First-principles data

## Nb2Ni(100) slab (I4/mcm, #140), 9.2 Å thin film
DFT-PBEsol results
surface energy γ: 2.77 J m⁻²

## MgLaNi4 (F-43m), Li substituting for Mg, 1 in 4
DFT-r2SCAN results
density of states within about 0.4 eV of the Fermi energy: 0.756 states/eV per atom

## perovskite LuGaO3(001) slab, 10.3 Å thin film
HSE12s+SOC results
calculated electronic band gap: 4.53 eV

## Y4Ir2Pd (R-3m, #166)
OFR2 results
density of states within about 0.2 eV of the Fermi energy: 0.503 states/eV per atom

## V5Mo3 (P4/mmm, #123), hafnium substituting for molybdenum (Hf_Mo) (site 2 of 2), sublattice concentration 1/12
r2SCAN+D3(BJ) results
substitutional energy: 1.19 eV

## KNaTiF6 (P312, #149), neutral xenon in an interstitial position (Xe_i), 27-atom supercell
DFT-r2SCAN results
maximum change in position of a host atom: 0.727 Å

## Pb5SSe4 (I4/m)
N12 results
directionally averaged hole effective mass (harmonic mean): 0.143 m_0

## SiBi3S6 (Cmc21, #36), gallium substituting for silicon (Ga_Si), sublattice concentration 1/4
rVV10 results
density of states within about 0.4 eV of the Fermi energy: 0.315 states/eV per atom